DFT results

formula; space group; system; method; remark; result
HfAu2Zn; No. 225; -; WC; doubtful: it includes the strain energy of another functional's geometry; formation energy per atom -0.5 eV per atom
Rb2Ni3S4; No. 69; -; GGA-PBEsol; -; formation energy per atom -0.8 eV per atom
Nb3GaC2; No. 194; Sc_{Nb} center (3-fold site), 1 in 24; GGA-PBEsol; -; mean density of states in a window of roughly ±0.4 eV centred on EF 0.327 states/eV per atom
Mg2Hg3Zn2Te7; No. 8; -; HSE06; -; formation energy per atom -0.6 eV per atom
NiPt; -; (001) film, about 8 Å thick, with Ru for the outermost Ni; r²SCAN; -; "spin polarisation of the electronic states near the Fermi level -44.19 %; largest atomic spin magnetic moment 1.987 μB"
SnS2; I41/amd; Rh substituting for Sn, 1 in 8; GGA-PBEsol; doubtful; "net spin magnetic moment per cell 0.005 μB; largest atomic spin magnetic moment 0.000 μB"
Rb2CdSnTe4; I-42m; -; HSE06; -; volume 38 Å3/atom
Sc2GaAlN4; No. 10; Cd_{Al} center, 1 in 4; PET-MAD-S 1.6 (machine-learned potential); -; ΔE_sub 5.1 eV
HfScMn4Al8; P4/mmm; -; MACE-MPA-0 (machine-learned potential); -; formation energy per atom -0.3 eV per atom
HfSn2S4Se2; No. 12; 2D slab, 1 layer; PET-OMat-S+D3(BJ) (machine-learned potential); -; formation energy per atom -0.7 eV per atom
L12 TiIr3; Pm-3m; In substituting for Ti, 1 in 8; HSE06; -; ΔE_sub 3.6 eV
CaRhZn2; No. 63; -; LDA; -; mean density of states in a window of roughly ±0.4 eV centred on EF 0.421 states/eV per atom